When Fe$_{2}$Co$_{3}$Pt$_{3}$ (P4mm) (uniaxial strain ε = -0.5% along [100]) is calculated with PBEsol, the net magnetic moment μ is 1.45 Bohr magnetons per atom.